{"formula": "near-interface In_Hf in an a-HfO2/a-InGaZn4O7 stack", "case": "distance to interface 1 = 0.7 Å, in a-HfO2, O coordination number 5", "xc": "HISS", "remark": "one site in one model; a metastable level in HSE06; the same calculation in HSE06 missed its lab check", "Fermi level above the amorphous InGaZn4O7 VBM at which charge states +1 and 0 have equal formation energy [eV]": 2.17, "Fermi level above the amorphous InGaZn4O7 VBM at which charge states 0 and -1 have equal formation energy [eV]": 1.94}
{"formula": "interstitial-type H defect near the boundary of non-crystalline Al2O3 on non-crystalline InGaZn4O7", "case": "on the a-Al2O3 side, 4.0 Å from interface 1, bonds: 1 O at charge +1, 2 Al at charge -1", "xc": "r2SCAN", "remark": "one site in one model; one charge is only metastable; the same calculation in HSE06 missed its lab check", "Fermi level above the amorphous InGaZn4O7 VBM at which charge states +1 and -1 have equal formation energy [eV]": 2.83}